First-principles data

With DFT (r2SCAN), we obtain for Mg in hcp Ru at the symmetric tilt grain boundary with boundary plane (11-21) and rotation axis [1-100] (on a Ru site at a distance of 0.7 Å from the grain boundary plane, 1 solute atom per 0.84 nm² of boundary) (remark: this method missed its lab check) an energy change on moving the solute from a substitutional site in bulk Ru to the segregation site of -0.60 eV.
With PBEsol ΔSCF on r²SCAN+rVV10 geometries, we obtain for a C atom (bonded to 3 H and Al, and to Ni of the surface; C-Al 2.08 Å, C-surface Ni 2.20 Å) of intact adsorbed AlMe3 on clean NiSi(010) (Pnma setting, b the shortest axis) (at a coverage of 0.89/nm²) (remark: its lab check passed, but had no case like this; the thin slab distorts; the surface is metastable, as it has a lower form; at best metastable, as a reacted form is lower) an E$_B$(C 1s) (E$_F$ = 0, calibrated to one experimental line) of 283.68 eV.
With rev-vdW-DF2, we obtain for adsorbed Ti(HCl)(NH) on N/Ti-terminated TiN(100) a minimum bond length from adsorbed-species titanium to surface nitrogen of 1.92 angstrom, a shortest Ti(adsorbate)–Ti(surface) bond length of 2.83 angstrom, a minimum bond length from adsorbed-species nitrogen to surface titanium of 2.04 angstrom, an internal Ti-Cl bond length of the adsorbate of 2.48 angstrom, an internal Cl-H bond length of the adsorbate of 1.39 angstrom and an internal Ti-N bond length of the adsorbate of 1.83 angstrom.
With DFT-PBEsol, we obtain for a single Co adatom on Ta(110) covered by one pseudomorphic W layer (remark: the same calculation in r2SCAN+rVV10 missed its lab check on metal adatoms; the added element's arrangement is assumed) an adatom adsorption energy E$_{ads}$ (gas-phase atom as zero, negative if bound) of -5.285 eV.
With HSE06 ΔSCF on r²SCAN geometries, we obtain for an O atom (neighbours Ga at 1.84 Å (which has 4 O), Ga at 1.91 Å (3 O), Ga at 1.96 Å (5 O); 3.35 Å from the defect) at an O vacancy holding one H (charge -1; as H on metal; the missing O was bonded to 3 Ga; nearest metals Ga at 1.6 Å, Ga at 1.8 Å, Ga at 2.1 Å, Ga at 3.4 Å and Ga at 3.4 Å) in amorphous gallium-zinc oxide (5:1 Ga:Zn) (remark: not checked against measurements; a learned potential made the glass; metals trap two of the electrons, and in HSE06 such forms are almost never as stable as charge +1; without the cell's charged background, about 0.2 eV higher per unit of positive charge) an O 1s core-level binding energy shift relative to the O average in the defect-free film of -0.23 eV.
With r²SCAN on HSE06 geometries, we obtain for the tin–nitrogen complex (Sn$_{\mathrm{Ga}}$–N$_{\mathrm{O}}$) in InGaZnO$_4$ [No. 10] (Ga and Zn ordered in rows, charge +1, spin 1/2, on the O site with 2 Ga and 2 Zn at a mean 2.03 Å, about C1 symmetry, nucleus: Zn with 4 O at 1.93 to 2.04 Å, 2.52 Å from the atom with the most spin) (remark: the isotropic part lacks core polarization) an a$_{iso}$(⁶⁷Zn) of -21.1 MHz and a ⁶⁷Zn anisotropic hyperfine constant b (A∥ = a + 2b) of 2.96 MHz.
With r²SCAN ΔSCF on r²SCAN+rVV10 geometries, we obtain for a C atom (bonded to H, C and 2 Co, and to Ir of the surface) of intact adsorbed dicobalt hexacarbonyl tert-butylacetylene on (2×2) phase of fcc-site O on Ir(111) at 1/4 ML coverage (at a coverage of 0.98/nm²) (remark: not checked against measurements; at best metastable, as a reacted form is lower) a core-level C 1s binding-energy shift (relative to C bonded to H, C and 2 Co in gaseous CCTBA, after adding the adsorbate-free surface's work function) of -0.12 eV, an initial-state part of the C 1s shift (relative to C bonded to H, C and 2 Co in gaseous CCTBA, after adding the adsorbate-free surface's work function) of 1.93 eV and a final-state (screening) part of the C 1s shift (relative to C bonded to H, C and 2 Co in gaseous CCTBA, after adding the adsorbate-free surface's work function) of -2.05 eV.
Calculations on the reaction [C6H6N]* + HfCpCl3 → Cl* + [C6H6N]Hf(C5H5)Cl2 (HfCpCl3 = trichloro(cyclopentadienyl)hafnium) at a full inhibitor layer of aniline (bound by aniline → C6H6N* + ½ H2; 5.4 per nm²), less one molecule per cell, on bare copper(111) (1.48 nm² periodic slab model) with r²SCAN+rVV10 (remark: not checked against measurements; a lower path may exist) yield an energy of the transition state with respect to the separated reactants of 2.04 eV and an activation barrier from the adsorbed state of 2.59 eV.
Calculations on (2,4-dimethylpentadienyl)(ethylcyclopentadienyl)ruthenium adsorbed on amorphous SiO2 with 4.1 F per nm² (coverage 0.69 per nm², intact) with ωB97M-V//r²SCAN+rVV10 (remark: not checked against measurements; one small patch, and a learned potential made the glass; the surface is metastable, as it has a lower form) yield an adsorbate binding energy E$_b$ (more negative = stronger binding) of -0.81 eV.
Calculations on the reaction Mg* + 2 F* + Si(CH3)3(OCH3)(g) → Mg vacancy + MgF(OCH3)(g) + SiF(CH3)3(g) at a top Mg atom (originally bonded to 5 F) on MgF2(110) (1.58 nm² cell) with ωB97M-V//r²SCAN+rVV10 (remark: r2SCAN+rVV10 missed its lab check on which materials etch) yield an overall ΔE per removed atom of 6.09 eV.
Calculations on Ru4Al13 [C2/m] with RPBE//rev-vdW-DF2 yield a heat of formation at 298 K from harmonic phonons of -0.502 eV atom⁻¹.
With B2GP-PLYP-D3(BJ)//ωB97X-D3(BJ), we obtain for the dissociative attachment process e + GeO(OH)$_2$ → O⁻ + Ge(OH)$_2$ in the gas phase (remark: not checked against measurements) a thermodynamic threshold (T = 0 K) of 2.13 eV.
Calculations on the gas-phase dissociative electron attachment e⁻ + Cu(OMe) → Cu + OCH3⁻ with PBE0-D3(BJ)//ωB97X-D3(BJ) (remark: not checked against measurements) yield a thermodynamic threshold (T = 0 K) of 0.86 eV.
Calculations on the reaction Al-O + NH3 → Al-NH2 + H-O of one molecule with one Al-O bond in amorphous-phase HfAl$_2$O$_5$ (at one 1.83 Å bond picked for a low transition state and for a low product, with the attacked Al bonded to 4 O, and the leaving O to 2 Al and 1 Hf at angles of 109° and 132° to the bond) with PBE0-D3(BJ) on r²SCAN+rVV10 geometries (remark: a learned potential made the glass) yield a calculated band gap E$_g$ at Γ of the pristine host (no molecule present) of 6.58 eV, a calculated reactant-state energy gap of the cell at the Gamma point (molecule alongside) of 6.68 eV, a calculated HOMO–LUMO gap of the transition-state cell at Γ of 6.73 eV and a calculated band gap E$_g$ of the simulation cell (Γ point, product) of 6.75 eV.
Calculations on the surface step ScCl$_3$* + AlI$_2$* → AlClI$_2$* + ScCl$_2$* on the Al/Sc-terminated (111) face of Al$_3$Sc with RPBE//rev-vdW-DF2 (remark: the barrier may be too low, as DFT didn't follow the whole path) yield an activation barrier with respect to the separately adsorbed reactants of 0.68 eV.
With binary-encounter-Bethe (BEB) theory on Hartree-Fock orbitals with an ωB97M-V threshold, we obtain for gaseous Zr(SH)2 (name: bis(sulfanyl)zirconium) (remark: not checked against measurements; Hartree-Fock's electronic state may differ from DFT's; a ground state's spin is unsure) an electron collisional ionisation rate coefficient in a Maxwellian plasma with kT_e = 2 eV of 1.1e-15 m³/s, an electron collisional ionisation rate coefficient in a Maxwellian plasma with kT_e = 3 eV of 6.3e-15 m³/s, an electron collisional ionisation rate coefficient in a Maxwellian plasma with kT_e = 5 eV of 3e-14 m³/s and an electron collisional ionisation rate coefficient in a Maxwellian plasma with kT_e = 10 eV of 1.2e-13 m³/s.
Calculations on one additional O atom incorporated in an amorphous Ta$_4$N matrix (in one cell, at the most stable site, with nearby atoms Ta 2.10, Ta 2.11, Ta 2.15, Ta 2.25, Ta 2.60 Å away, without zero-point energy) with DFT (r2SCAN) (remark: not checked against measurements; a learned potential made the glass) yield an energy of solution per solute atom at the most favorable site with respect to gas-phase triplet O$_2$ of -4.34 eV.
Calculations on an In atom (bonded to 5 O at 2.09 to 2.16 Å) in amorphous In-Ga oxide (In:Ga = 1:5) (defect-free, quenched sample 2) with DFT (r2SCAN) (remark: such values missed their lab check, which had only other elements; a learned potential made the glass) yield a QCC C_Q for In-115 of 145 MHz and an electric field gradient asymmetry parameter of 0.76.
Calculations on an unsupported nanowire of diameter 0.8 nm with its axis along [100], made of Mo$_2$N [No. 141] (18 atoms per unit cell, composition Mo$_{12}$N$_6$, T = 300 K, transport along the wire axis) with PBEsol on rescaled r²SCAN geometries (remark: not checked against measurements; partly reconstructed from the ideal cut) yield a ballistic Landauer conductance of 4.43 G₀, a G$_{ballistic}$/A of 0.687 ×10¹⁵ S/m², a per-area ballistic conductance ratio (G/A)/(G/A)_bulk of 0.720 and a σ/σ$_{bulk}$ in the constant relaxation time approximation with τ = τ$_{bulk}$ of 0.786.
Calculations on atomic C on the Rh(111) surface (1.8 C atoms/nm², most stable site) with BEEF-vdW on rescaled rev-vdW-DF2 geometries (remark: the same calculation in rev-vdW-DF2 missed its lab check on pure metals) yield an adsorption energy E$_{ads}$ of C referenced to CH$_4$(g) − 2 H$_2$(g) (negative when exothermic) of 1.53 eV.
With PBE0-D4//rev-vdW-DF2, we obtain for solid Ta(acac)(OEt)4 (molecular crystal, space group P21/c, 4 formula units per primitive cell) (remark: the same calculation in rev-vdW-DF2 missed its lab check on differences between like compounds) a static-lattice sublimation energy of 110.6 kJ mol⁻¹, a molar enthalpy of sublimation at T = 298 K, taken as the electronic sublimation energy minus 2RT of 105.7 kJ mol⁻¹ and a change in D4 dispersion energy on sublimation (static, gas minus crystal) of 109.2 kJ mol⁻¹.
Calculations on the unimolecular decomposition of CHF$_2$CF$_2$CH$_2$F(g) to CHF$_2$CFCH$_2$F(g) and F(g) (parent molecule: 1,1,2,2,3-pentafluoropropane) with B2GP-PLYP-D3(BJ)//ωB97X-D3(BJ) (remark: not checked against measurements) yield a dissociation energy at 0 K of 4.93 eV.
Calculations on an O atom (bonded to 3 Ga; 3.01 Å from the defect) at interstitial H (charge -1; as a hydroxyl; nearest metals Ga at 2.4 Å, Ga at 2.7 Å, Ga at 2.8 Å, Ga at 2.9 Å and Ga at 3.1 Å) in amorphous Ga2O3 with LAK on r²SCAN geometries (remark: such values missed their lab check; a learned potential made the glass; metals trap two of the electrons, and in HSE06 such forms are almost never as stable as charge +1) yield a ¹⁷O NMR quadrupolar coupling parameter C_Q of 5.45 MHz.
With r²SCAN-D4//ωB97X-D3(BJ), we obtain for gas-phase GaF$_3$⁺ production via e⁻ + GaF$_3$(CO) → GaF$_3$⁺ + CO + 2e⁻ (remark: not checked against measurements) a thermodynamic threshold (T = 0 K) of 14.03 eV.
With PBEsol on rescaled r²SCAN geometries, we obtain for an extra O atom in amorphous Ti35Al15N50 (in one cell, at the highest saddle of the easiest endless path, with nearby atoms Ti 1.80, Ti 1.94, N 2.41 Å away, without zero-point energy) (remark: not checked against measurements; a most stable site has a host atom moved to another place, and a lower one may have been missed; for H in metallic glasses such barriers are mostly above the measured ones; a learned potential made the glass) an E$_a$,diff of 3.16 eV.
Calculations on an O atom (bonded to 2 In and 1 Ga; to 2 In, 1 Ga and 1 Zn without the defect; 2.67 Å from the defect) at an O vacancy (charge 0; the missing O was bonded to 2 In and 1 Zn; nearest metals In at 1.6 Å, In at 2.3 Å, Ga at 2.8 Å, Zn at 2.9 Å and Ga at 3.4 Å) in amorphous mixed oxide of indium, gallium and zinc in the atomic proportions 3:2:1 with HSE06 on r²SCAN geometries (remark: such values missed their lab check; a learned potential made the glass; the sign means little, as η is near 1) yield a ¹⁷O NMR quadrupolar coupling parameter C_Q of 4.24 MHz.
With one-shot HSE06 on r²SCAN+rVV10 orbitals and geometries, we obtain for the 6-cation-layer free-standing (10-10) slab of hexagonal wurtzite ZnO (P63mc) (2×1 lateral supercell (A = 34 Å²), top and bottom surfaces each carrying 1 NH$_3$) (remark: not checked against measurements; sensitive to the arrangement of H) an ionization energy shift with respect to the bare film (referenced to the bulk band edge, average of both faces) of -2.19 eV.
Calculations on P in place of one Si atom 0.6 Å below the Si-terminated C54-TiSi2(111) surface (axes a < b < c) with r²SCAN+rVV10 on rescaled rev-vdW-DF2 geometries (remark: the same calculation in rev-vdW-DF2 missed its lab check on pure metals; the clean surface is partly reconstructed) yield an E$_{subst}$ for P replacing Si, with μ(P) = E(PH$_3$, gas) − (3/2)E(H$_2$, gas) and μ(Si) = E(solid Si) per atom of -0.98 eV and a segregation energy E$_{seg}$ with respect to the same type of site at a depth of 4.4 Å (negative if this site is favoured) of -0.48 eV.
Calculations on a nickel substitutional on silicon in 4H-SiC [No. 186] (4H polytype, charge -2, spin 1, on the hexagonal site of Si, about C3v symmetry, nucleus: Si with 4 C at 1.81 to 1.91 Å, 3.05 Å from the atom with the most spin, mean of 3 alike) with hybrid DFT (HSE06) yield a spin-up minus spin-down electron count in the atom's Voronoi cell of 0.007 electrons, a s-orbital spin population in the atom's PAW sphere of 0.002 electrons, a p-orbital spin population in the atom's PAW sphere of 0.003 electrons and an atomic d spin population ρ$_d$ (PAW sphere) of 0.001 electrons.
Calculations on a phosphorus vacancy in GaP (charge 0, spin 1/2, about Cs symmetry, nucleus: Ga with 3 P at 2.35 to 2.41 Å, with the most spin, mean of 2 alike) with hybrid DFT (HSE06) (remark: this charge is never the stable one; the isotropic part lacks core polarization) yield a gallium-69 contact hyperfine constant of 628 MHz and a dipolar hyperfine coupling T(⁶⁹Ga) (A∥ = A$_{iso}$ + 2T) of 32.6 MHz.
Calculations on the gas-phase dissociation SiH3(NHMe)⁺ → SiH3 + NHMe⁺ (rearranged) with ωB97M-V//ωB97X-D3(BJ) (remark: not checked against measurements) yield a dissociation energy at 0 K of 1.42 eV.
Calculations on the gas-phase reaction CH2CHCCH → CHCCCH + H2 with ωB97M-V//PBE0-D3(BJ) (remark: not checked against measurements) yield a Δ$_r$H(298 K) of 180.4 kJ mol⁻¹.